First-principles data

Calculations on an N atom (bonded to 1 H at 1.02 Å, 1 Al at 1.92 Å and 2 Ga at 1.94 to 1.97 Å; 3.6 Å from the defect's centre; 0.9 Å into the Al0.25Ga0.75N from the interface at the N face (000-1) of Al0.25Ga0.75N) at an N vacancy (charge +3; 2.3 Å into the amorphous Si3N4 from the interface at the N face (000-1) of Al0.25Ga0.75N) in a stack of Si3N4/Al0.25Ga0.75N (polar faces) with HSE06 (remark: one small model of the interface; includes a wider rearrangement of the stack; atoms move off their sites; the defect has rebonded away from its first site; a lower structure may be missing) yield an intrinsic-atomic-orbital (IAO) charge of N (ground state) of -0.88 e.
With HSE06, we obtain for an N atom (bonded to 3 Si at 1.69 to 1.80 Å; 2.8 Å from the defect's centre; 1.5 Å into the amorphous Si3N4 from the interface) at an N dangling bond (backed by two Si) with Se in place of the N (charge 0; 4.2 Å into the amorphous Si3N4 from the interface) in a stack of SiO2 on Si3N4 (remark: one small model of the interface) an intrinsic-atomic-orbital (IAO) charge of N (ground state) of -1.11 e.
Calculations on an N atom (bonded to 3 Si at 1.69 to 1.94 Å; 4.3 Å from the defect's centre; 1.8 Å into the amorphous Si4O5N2 from the interface) at a Si dangling bond (backed by three Si, a model of the Pb1 centre) with added O (charge -1; 0.2 Å into the Si from the interface) in a stack of (001)Si/Si4O5N2 structure with HSE06 (remark: one small model of the interface) yield an intrinsic-atomic-orbital (IAO) charge of N (ground state) of -1.13 e.